| Compound | System | Theory | Remark | ε(+3/+2) − E_VBM, a-Al2O3 [eV] |
|---|---|---|---|---|
| V_O with added H near the a-Al2O3/a-SiO2 interface | 0.6 Å into the a-Al2O3 from interface 1 | r²SCAN | one site in one model; a metastable level in HSE06; the passivant doesn't stay bonded at the defect; includes a wider rearrangement of the stack; an unsure charge correction; its depth differs with its charge; the same calculation in HSE06 missed its lab check | 3.26 |